DFT results

Formula & Case & Theory & Remark & Quadrupole coupling C_Q of ⁶⁷Zn [MHz] \\
\hline
a-InGaZnO4 cooled at a rate of 3 × 10¹² K/s & Zn atom (bonded to 3 O; to 4 O without the defect; 2.54 Å from the defect) at interstitial H (charge -1; as a hydroxyl; nearest metals Zn at 2.5 Å, Zn at 2.6 Å, Ga at 2.7 Å, Zn at 2.8 Å and Ga at 3.2 Å) & LAK on r2SCAN geometries & such values missed their lab check; a learned potential made the glass; metals trap two of the electrons, and in HSE06 such forms are almost never as stable as charge +1; includes a lasting rearrangement of the glass & 15.3 \\